Simulation summary

Crystal	Symmetry	System	Theory	Remark	Result
amorphous InGaZnO4 surface with OH at an areal density of 6.9 nm⁻²	-	surface Zn atom (bonded to 3 O, and to N of the adsorbate; 1.0 Å below the adsorbate-free surface's top heavy atom) beside intact adsorbed SiMe2(NMe2)2, at a coverage of 0.86/nm²	r2SCAN ΔSCF on r2SCAN+rVV10 geometries	its lab check passed, but had no case like this; one small patch, and a learned potential made the glass; the surface is metastable, as it has a lower form; a bond of the surface opens	Zn 2p3/2 core-level shift with respect to the substrate line -0.03 eV; initial-state Zn 2p3/2 chemical shift referenced to the substrate signal -0.13 eV; final-state (screening) contribution to the Zn 2p3/2 binding energy shift from the substrate line 0.10 eV
α-quartz silicon dioxide	P3_221, No. 154	tin dopant on a silicon site next to a fluorine dopant on an oxygen site (SnSi–FO), charge 0, spin 1/2, about C1 symmetry, nucleus: Si with 4 O at 1.59 to 1.62 Å, 3.31 Å from the atom with the most spin	PBEsol on HSE06 geometries	-	integrated spin magnetization in the atom's Voronoi volume 0.006 electrons
Ru(0001) at a terrace loading of 6.0 Cl/nm²	-	etch step *RuOCl + *Cl → RuOCl2(g) (the Ru is an adatom, and takes Cl from the terrace), simulation cell with a 1.01 nm² cross-section parallel to the surface	r2SCAN+rVV10	not checked against measurements	reaction energy excluding product desorption 0.00 eV
monoclinic HfO2(001) ALD starting surface with 7.6 bridging hydroxyls (OH) per nm²	-	reaction O-H* + (O)2Hf(NMe2)2* → (O)3Hf(NMe2)* + HNMe2 (later ligand exchange; following O-H* + Hf(NMe2)4 → O-Hf(NMe2)3* + HNMe2 and then O-H* + O-Hf(NMe2)3* → (O)2Hf(NMe2)2* + HNMe2; the grafted Hf is bonded to three O of the surface), cell cross-section 1.06 nm² parallel to the surface	HSE06-D3(BJ)//r2SCAN+rVV10	r2SCAN+rVV10 missed its lab check on barriers; may be largely strain	forward activation energy 0.76 eV; reverse reaction barrier relative to the adsorbed product state 1.14 eV; E_a,overall incl. desorption (largest energy increase from any state to a later one) 1.19 eV